Computed values

amorphous InGaZnO4, O atom (bonded to 1 Ga and 2 Zn; 3.41 Å from the defect) at an O vacancy (charge 0; the missing O was bonded to 3 In and 1 Zn; nearest metals Zn at 1.6 Å, In at 2.0 Å, In at 2.3 Å, In at 2.5 Å and Zn at 3.0 Å) by r2SCAN meta-GGA (remark: such values missed their lab check; a learned potential made the glass) → C_Q (e²qQ/h) of ¹⁷O 3.58 MHz, EFG asymmetry parameter η 0.15